{"compound": "Ag₂GeTe₄Zn", "space_group": "I-4, tetragonal", "system": "Ga at the Ge position (GaGe), site fraction 1/4", "method": "SevenNet-l3i5 (machine-learned potential)", "substitution energy E_sub [eV]": -0.7}
{"compound": "(001)-oriented Se₂Ti surface", "space_group": "Fd-3m, cubic", "system": "t_film = 5.0 Å", "method": "vdW-DF3-opt2", "E_vac − E_CBM [eV]": 5.3}
{"compound": "(010)-oriented TaW₃ surface", "space_group": "Immm, orthorhombic", "system": "t_film = 9.0 Å", "method": "PBEsol", "electronic DOS in a window of about ±0.2 eV centered on the Fermi energy [states/eV per atom]": 0.667}
{"compound": "(11-20)-oriented Cl₆CrCsV surface", "space_group": "P312, trigonal", "system": "t_film = 6.2 Å", "method": "r²SCAN", "net spin moment [μB/atom]": 0.7}
{"compound": "beta-Ti3Au", "space_group": "Pm-3n", "system": "As substituting for Au, 1 in 8", "method": "r2SCAN+SOC", "electronic DOS in a window of about ±0.4 eV centered on the Fermi energy [states/eV per atom]": 0.943}
{"compound": "AlO₄W", "space_group": "C2/m, monoclinic", "system": "Mo at the Al position (MoAl), site fraction 1/8", "method": "r2SCAN+D3(BJ)", "total spin moment per cell [μ_B]": 3, "max. atomic spin moment m_s [μ_B]": 1.664}
{"compound": "Cu₂GeInLa", "space_group": "P4/nmm, tetragonal", "method": "r²SCAN", "formation energy [eV/atom]": -0.5}
{"compound": "CdO₃Sr₂", "space_group": "Imm2, orthorhombic", "system": "Ga at the Cd position (GaCd), site fraction 1/5", "method": "PBEsol", "substitution energy E_sub [eV]": -0.8}
{"compound": "In6As5Sb", "space_group": "P-1", "method": "MGGAC", "electronic DOS in a window of about ±0.4 eV centered on the Fermi energy [states/eV per atom]": 0.413}
{"compound": "D019 Fe₃Ga", "system": "Au at the Ga position (AuGa), site fraction 1/6", "method": "r²SCAN", "cell parameter a [Å]": 5.200, "c lattice constant [Å]": 4.257, "⟨d_NN⟩ (dopant site, 12-fold coordination) [Å]": 2.681, "volume change per atom [%]": 2.210}
{"compound": "Al₂C₄Ta₃Zr₃", "space_group": "P3m1, trigonal", "system": "neutral C monovacancy (VC) (site 4 of 4), 36-atom host supercell, chemical potentials taken from the elemental phases", "method": "HSE06", "remark": "doubtful: it includes the strain energy of another functional's geometry", "formation energy [eV]": 2.5}
{"compound": "(101)-oriented CaO₂Y₂ surface", "space_group": "I4/mmm, tetragonal", "system": "t_film = 11.3 Å", "method": "r²SCAN", "surface energy σ [J/m2]": 0.8}
{"compound": "(10-10)-oriented Sn₂TaTi₃ surface", "space_group": "P-3m1, trigonal", "system": "t_film = 8.1 Å", "method": "EV93", "electronic DOS in a window of about ±0.2 eV centered on the Fermi energy [states/eV per atom]": 1.139}
{"compound": "Y4ScSe7", "space_group": "Cm", "system": "neutral Sc-on-Y antisite (site 3 of 4), 36-atom cell, from the pure elements", "method": "r²SCAN", "formation energy [eV]": 1.0}
{"compound": "GaI2", "space_group": "C2", "method": "HSE06", "cell parameter a [Å]": 11.11, "lattice parameter b [Å]": 8.725, "c lattice constant [Å]": 7.287}
{"compound": "CuNi₂Zr", "space_group": "I4/mmm, tetragonal", "method": "r²SCAN", "formation energy [eV/atom]": -0.3}